When hexagonal WSi2 [P6222] (+2% biaxial strain in the (10-10) plane, other dimensions held) is calculated with DFT-r2SCAN, the average distance from each atom to its closest neighbor is 2.604 angstrom, the shortest W nearest-neighbour distance is 2.613 angstrom and the longest W–neighbour distance in the first coordination sphere is 2.708 angstrom. When monoclinic Y₄PNS₂ [P2/m, No. 10] is calculated with BEEF-vdW, the mean density of states in a window of roughly ±0.2 eV centred on E_F is 0.306 states/eV per atom. When orthorhombic TaNb₃Pt [Cmmm, No. 65] is calculated with DFT-PBEsol, the mean density of states in a window of roughly ±0.4 eV centred on E_F is 1.022 states/eV per atom, the Hill shear modulus is 55.35 GPa, the aggregate Young's modulus Y (VRH) is 152.6 GPa, the highest zone-center phonon frequency of the computed cell is 233.0 cm^-1, the E_mix (ref. Ta₄Pt and Nb₄Pt, both Fmmm) is 1.818 meV/atom and the Poisson's ratio from the Hill-averaged bulk and shear moduli is 0.378. When VNbMoP3 [R3] (-0.8% biaxial strain in the (0001) plane) is calculated with DFT-r2SCAN (remark: without LO-TO splitting), the highest-frequency Γ mode without LO–TO splitting is 415 cm^-1. When rhombohedral Ba₂LaTaO₆ [R3̄, No. 148] is calculated with HSEsol, the calculated E_g (direct) is 5.147 eV. When orthorhombic Zr₄RuCu [Cmmm, No. 65] (biaxial ε_∥ = +0.5%, (100) plane) is calculated with HISS, the mean density of states in a window of roughly ±0.2 eV centred on E_F is 0.496 states/eV per atom, the elastic strain energy is 0.683 meV/atom and the ⟨σ_∥⟩ (tension positive) is 1.119 GPa. When monoclinic BiSb₃Te₄Br₄ [Cm, No. 8] is calculated with rVV10, the bulk modulus B_0 is 22 GPa. When cubic TiPtCu₄ [F4̄3m, No. 216] is calculated with r²SCAN+SOC, the E_form is -0.30 eV per atom. When tetragonal PbNb₂GaSb₂ [P4̄m2, No. 115] is calculated with DFT-HSE06, the mean density of states in a window of roughly ±0.2 eV centred on E_F is 0.309 states/eV per atom, the Hill shear modulus is 82.73 GPa, the aggregate Young's modulus Y (VRH) is 203.0 GPa, the elastic stiffness constant C11 is 204.8 GPa, the elastic stiffness constant C12 is 100.1 GPa and the elastic stiffness constant C13 is 57.13 GPa. When tetragonal Fe₄HfSi₃ [P4/mmm, No. 123] (biaxial ε_∥ = -1%, (001) plane) is calculated with DFT-HSE06, the elastic strain energy is 3.908 meV/atom and the ⟨σ_∥⟩ (tension positive) is -5.676 GPa. We ran GW (G₀W₀@HSE06) on hexagonal BaSiTeO₆ [P6̄c2, No. 188] and found that its calculated electronic band gap is 6.65 eV. When hexagonal SrPdO₃ [P6₃22, No. 182] is calculated with DFT-PBEsol, the harmonic average of the effective mass of holes over crystal directions is 2.450 m₀, the Hill shear modulus is 41.89 GPa, the aggregate Young's modulus Y (VRH) is 110.0 GPa, the elastic stiffness constant C11 is 125.5 GPa and the elastic stiffness constant C12 is 70.41 GPa. When monoclinic Li₂Ga₂Se₃Te [C2, No. 5] is calculated with DFT-PBEsol, the CBM effective mass is 0.23 m₀. When hexagonal Ti₃Ir₂CoAl₃ [P6̄2m, No. 189] is calculated with BLYP, the V/N is 15.4 Å3/atom. When hexagonal BaMgOPo [P6₃mc, No. 186] (biaxial ε_∥ = +1%, (0001) plane) is calculated with DFT (LDA), the elastic strain energy is 1.624 meV/atom and the ⟨σ_∥⟩ (tension positive) is 0.946 GPa. We ran DFT-r2SCAN on Nb₂GaC MAX phase (biaxial ε_∥ = -1.2%, (112̄0) plane) and found that its mean density of states in a window of roughly ±0.2 eV centred on E_F is 0.421 states/eV per atom, its elastic strain energy is 4.572 meV/atom and its ⟨σ_∥⟩ (tension positive) is -4.396 GPa.